Calculated properties

crystal & symmetry & case & functional & result \\
\hline
Pt2PdSi & Cmcm & (112) surface & r2SCAN meta-GGA & vacuum work function 5.24 eV \\
CrFe4 & Fmmm & - & r2SCAN meta-GGA & ρ 7.92 g/cm3; signed distance to the hull of all other phases (positive above) 99 meV atom⁻¹; cohesive energy of the solid 4.33 eV per atom; DOS at the Fermi level 0.67 per eV per atom \\
Zr3SnC & Cmcm & (130) surface & RPBE & O adsorption energy (RPBE) -2.98 eV \\
Bi$_3$(TeO$_6$)(BO$_3$) & P6$_3$ & - & HSE06 hybrid DFT & theoretical smallest direct gap 4.14 eV \\